First-principles data

CaYAgS3 in P21/m; HISS; calculated electronic band gap 2.37 eV
delafossite CuO<sub>2</sub>Sm(11-20) surface, 3.6 Å slab; GGA-PBEsol; calculated electronic band gap 0.00 eV